r²SCAN run on Sr2OI2 (Ibam, no. 72) finished: magnetic moment per atom = 0.0 Bohr magnetons per atom
r²SCAN run on Hf4NiBi2 (I4/mcm) finished: formation energy of the most stable exchange antisite pair = 1.89 eV
HSE run on C4N6 (Cmce) finished: theoretical Eg^dir = 3.00 eV
r2SCAN+rVV10, for its lowest face run on K3In4Bi4 (Immm, no. 71) finished: surface energy γ = 0.35 J m⁻², electron work function = 2.71 eV
r²SCAN run on SmYCo4(110) (F-43m, no. 216), slab: large finished: r²SCAN adsorption energy of F = -3.014 eV
r²SCAN run on MnSnTeO6 (P321, no. 150) finished: bulk modulus B0 = 153 GPa
the study of adsorption in BEEF-vdW (on RPBE's structures) run on TiNbC2(10-14) (R-3m, no. 166) finished: BEEF-vdW error estimate for E_ads(H) = 0.10 eV, BEEF-vdW ensemble spread in ΔE_ads(OH) = 0.31 eV, standard deviation of E_ads(H) − E_ads(OH) over the BEEF-vdW ensemble = 0.35 eV
rev-vdW-DF2 run on Ga2GeBr8 (C2/m, no. 12) finished: inter-chain binding energy per unit length = 145 meV/Å